DFT results

ZnGeO3 in Pnma / r2SCAN meta-GGA / theoretical band gap E_g: 2.76 eV
Li3SmAt6 in #12 / HSE06 hybrid DFT (remark: 4f levels left out) / theoretical band gap E_g: 3.40 eV
Be4V2O9 in P-4 / r2SCAN meta-GGA / theoretical band gap E_g: 3.31 eV
Sr2Ga2O5 in #61 / HSE06 hybrid DFT / theoretical band gap E_g: 4.83 eV
pyrochlore La2Hf2O7 in Fd-3m / r2SCAN meta-GGA / theoretical band gap E_g: 4.76 eV [experiment: La2Hf2O7 (Fd-3m): band gap 5.6 eV (film, photoconductivity)]
Cs2Pd3SnSe6 in #166 / HSE06 hybrid DFT / theoretical band gap E_g: 1.54 eV
HfZr2Ta2O11 in #62 / HSE06 hybrid DFT / theoretical band gap E_g: 3.90 eV
TiW7 in #229 / r2SCAN meta-GGA / theoretical band gap E_g: 0.00 eV
Ti3Po2O10 in #2 / HSE06 hybrid DFT / theoretical band gap E_g: 3.95 eV
In2S3 (indium(III) sulfide) in #70 / r2SCAN meta-GGA / theoretical band gap E_g: 1.35 eV [experiment: In2S3 (I41/amd): band gap 2.1 eV]
Li2Be2AsP in #129 / HSE06 hybrid DFT / theoretical band gap E_g: 1.51 eV
AcBr3 in R-3c / HSE06 hybrid DFT / theoretical band gap E_g: 5.66 eV
LaSnTe in #129 / r²SCAN+rVV10 / theoretical band gap E_g: 0.00 eV
CaBe2Sb2 in C2/m / HSE06 hybrid DFT / theoretical band gap E_g: 0.57 eV
LiAgAl2Te4 in #82 / HSE06+D3 / theoretical band gap E_g: 2.85 eV
BaMgTe2O7 in #40 / HSE06 hybrid DFT / theoretical band gap E_g: 3.87 eV